Calculated properties

Hf substituting for one Ti atom at a depth of 1.8 Å in Si-terminated C54 TiSi2(111), axes a < b < c by rev-vdW-DF2 (remark: this method missed its lab check on pure metals; the clean surface is partly reconstructed) => ΔE_sub (Hf from Hf(s), Ti to Ti(s)) -0.06 eV, E_seg (vs. equivalent site 4.7 Å deep, negative when this site is preferred) -0.40 eV
gas-phase reaction GaMe2(OMe) → GaMe2 + OMe by a collision-limit estimate on ωB97M-V//PBE0-D3(BJ) (remark: not checked against measurements) => upper-bound log10 k(p→∞) at 200 °C, with k in s⁻¹ -24.6, upper-bound log10 k(p→∞) at 300 °C, with k in s⁻¹ -17.1, upper-bound log10 k(p→∞) at 400 °C, with k in s⁻¹ -11.8
gas-phase reaction B(OtBu)3 + H2S → B(OtBu)2(SH) + tBuOH by r2SCAN-D4//PBE0-D3(BJ) (remark: not checked against measurements) => enthalpy of reaction at 298 K 64.8 kJ mol⁻¹
HfCl4 adsorbed on bare rutile TiO2(110), coverage 0.87 per nm², reacted: split into HfCl3 (on O and Ti) and Cl (on Ti), 1 Hf-Cl bond opened by HSE06-D3//r2SCAN+rVV10 (remark: not checked against measurements; depends on the slab's thickness; other products may be lower) => reactive adsorption energy E_ads vs. gas-phase adsorbate (more negative = stronger binding) -3.48 eV
Bi + Bi system (two neutral atoms in free space), lowest electronic state found, relative to the separate atoms by scalar-relativistic CCSD(T) (remark: not checked against measurements; lacks spin-orbit coupling, which matters here) => interaction energy ΔE_int at 1.2 Å 195.1 eV, interaction energy ΔE_int at 1.3 Å 127.5 eV, interaction energy ΔE_int at 1.4 Å 83.93 eV, interaction energy ΔE_int at 1.5 Å 55.46 eV, interaction energy ΔE_int at 1.6 Å 36.52 eV, interaction energy ΔE_int at 1.8 Å 15.01 eV
cubic AlMo3 [Pm-3n, no. 223], interstitial hydrogen by DFT-r2SCAN => point-defect relaxation volume from a 216-site supercell calculation 2.8 Å³, shortest defect–Mo distance 1.82 Å, Bader charge of the H defect atom -0.68 e
amorphous In-Ga-O with In:Ga = 1:1, Ga atom (bonded to 5 O at 1.86 to 2.05 Å), defect-free, quenched sample 3 by r2SCAN with semicore states (remark: such values missed their lab check; a learned potential made the glass) => NQCC C_Q for Ga-71 -20.4 MHz
reaction of the F⁻ anion with Si(NH2)3–CH2SiH3 (model compound for SiCN) that cleaves the Si–C linkage in water, 3 further explicit waters, etchant at 1 mol/L, associative path by LC-ωPBE-D3(BJ)/SMD//B3LYP-D4 (remark: this method missed its lab check) => Δ‡G at 25 °C (greatest increase from the reactants or any preceding local minimum) 162.6 kJ mol⁻¹, per-bond log10 TST rate (rate in s⁻¹) for 1 M etchant at T = 25 °C -15.7
bare non-crystalline InGaZnO4, C atom (in C2H6Ga; bonded to 3 H and Ga; C-Ga 1.96 Å) of reacted GaMe3 (split into C2H6Ga (on O) and CH3 (on Ga)), coverage 0.86 per nm² by PBEsol ΔSCF on r2SCAN+rVV10 geometries (remark: its lab check passed, but had no case like this; one small patch, and a learned potential made the glass; other products may be lower) => BE(C 1s) relative to E_vac of the surface prior to adsorption (single-line experimental calibration) 289.51 eV
amorphous mixed oxide of indium, gallium and zinc in the atomic proportions 1:1:4, Zn atom (with a share of the trapped electrons; neighbours O at 1.96, 2.00 and 2.08 Å; nearest metal Zn at 2.58 Å; 5.12 Å from the defect) at interstitial H (charge -1; as a hydroxyl; nearest metals Zn at 2.5 Å, In at 2.5 Å, Zn at 2.6 Å, Zn at 2.6 Å and In at 2.7 Å) by DFT-r2SCAN (remark: a learned potential made the glass; it may ionize in a larger cell; metals trap two of the electrons, and in HSE06 such forms are almost never as stable as charge +1; includes a lasting rearrangement of the glass) => number of s electrons gained within the atom's sphere on introducing the defect 0.06
EtI adsorbed on bare Cu2O(111), coverage 0.81 per nm², intact by rev-vdW-DF2//r2SCAN+rVV10 (remark: not checked against measurements) => adsorption energy, negative when adsorption is favourable -1.15 eV
bare Mo(110), C atom (in C3H9Si; bonded to 3 H and Si, and to Mo of the surface; one of 2 alike) of the adsorbed product of the step SiMe3(NMe2) → SiMe3* + NMe2*, coverage 0.89 per nm² by r2SCAN ΔSCF on r2SCAN+rVV10 geometries (remark: its lab check passed, but had no case like this; the product may have lower forms) => carbon 1s electron binding energy below the Fermi level after calibration against a single experimental peak 284.01 eV
reaction HBr* → Br* + H* on Si-terminated TiSi(210) (axes b < c < a) by rev-vdW-DF2 (remark: not checked against measurements) => Δ_rE for separately adsorbed species -1.27 eV
a free-standing (010) film of 6 cation layers cut from polar orthorhombic (Pca21) HfO2, polar axis c, with 1 H2O taken up on each face per 26 Å² cell by r2SCAN+rVV10 (remark: not checked against measurements) => surface stress component parallel to the 5.04 Å lattice vector (positive = tensile) -2.95 N/m, transverse surface stress (90° to the 5.04 Å cell axis, tensile > 0) 0.86 N/m, absolute value of the shear surface stress τ_xy with x parallel to the 5.04 Å lattice vector 0.00 N/m
gas-phase reaction SiMe3(NHSiMe3) + HF → SiMe3F + SiMe3(NH2) by ωB97M(2)//PBE0-D3(BJ) (remark: not checked against measurements; the barrier from the reactants' complex may be much higher) => H_TS − ΣH(separated reactants) at 298 K, one step 46.4 kJ mol⁻¹
clean (111) surface of aluminum, etch step HF(g) → F (on 1 Al) + H (on 3 Al) (HF breaking its H-F bond), 1.10 nm² cell by RPBE//r2SCAN+rVV10 (remark: not checked against measurements) => reaction barrier with respect to the adsorbed reactant 0.45 eV, relative energy of the transition state, with the separated reactants as zero 0.40 eV, reverse barrier 1.23 eV